Calculated properties

With PBEsol, we obtain for TiWHf$_2$O$_8$ [Cmm2, orthorhombic] (-2.4% uniaxial strain along [001]) a density of electronic states g(E) within roughly 0.4 eV on either side of the Fermi level of 0.367 states/eV per atom, a degree of spin polarisation around E$_F$ of 47.42 %, a maximum local spin moment of 0.967 μB, a strain energy E$_s$ of 6.981 meV/atom and an applied uniaxial stress (σ > 0 for tension) of -7.419 GPa.

Calculations on ScInN2 [I41/amd] with PBEsol yield a ΔH$_f$ of -0.92 eV per atom.

With PET-OMAD-S (machine-learned potential), we obtain for ZnLi$_6$Mg [P4/mmm, tetragonal] a lowest ω$_{opt}$(Γ) (< 0 if imaginary) of 45.35 cm-1.

Calculations on an atomically thin sheet of indium(II) sulfide (InS) (on the lattice of InSe) with HSE06@PBE yield a calculated band gap E$_g$ of 2.00 eV.